{"formula": "amorphous Al2O3 with 7.2 OH groups/nm²", "case": "Cl atom (in Cl3Hf; bonded to Hf; Cl-Hf 2.36 Å) of the adsorbed product of the step O-H* + HfCl4 → O-HfCl3* + HCl, at a coverage of 0.90/nm²", "xc": "PBEsol ΔSCF on r2SCAN+rVV10 geometries", "remark": "not checked against measurements; one small patch, and a learned potential made the glass; the surface is metastable, as it has a lower form; the product may have lower forms", "EB(Cl 2p3/2) − EB(Cl 2p3/2, Cl bonded to Hf in HfCl4 gas) [eV]": -2.82}
{"formula": "dehydrated a-SiO2 surface carrying free OH groups (1.4 per nm²) alongside strained, exposed Si atoms", "case": "Cl atom (in AlCl2; bonded to Al) of reacted AlCl3 (split into AlCl2 (on O) and Cl (on Si)), at a coverage of 0.69/nm²", "xc": "PBEsol ΔSCF on r2SCAN+rVV10 geometries", "remark": "not checked against measurements; one small patch, and a learned potential made the glass; the surface is metastable, as it has a lower form; other products may be lower", "EB(Cl 2p3/2) − EB(Cl 2p3/2, Cl bonded to Al in AlCl3 gas) [eV]": -1.80}
{"formula": "Ru(0001)-(2×2) with 0.25 ML of O in hcp sites", "case": "Cl atom (bonded to Si; one of 3 alike) of intact adsorbed Si2Cl6, at a coverage of 0.99/nm²", "xc": "r2SCAN ΔSCF on r2SCAN+rVV10 geometries", "remark": "not checked against measurements; at best metastable, as a reacted form is lower", "Cl 2p3/2 XPS chemical shift referenced to Cl bonded to Si in the free Si2Cl6 molecule after addition of the adsorbate-free surface's work function [eV]": -2.12, "Cl 2p3/2 binding-energy shift excluding final-state relaxation, relative to Cl bound to Si in gaseous Si2Cl6 and aligned to the vacuum level by adding the adsorbate-free work function [eV]": -0.39, "screening term in ΔEB(Cl 2p3/2) relative to Si-bound Cl in Si2Cl6(g), with the adsorbate-free work function φ added to the Fermi-referenced EB [eV]": -1.73}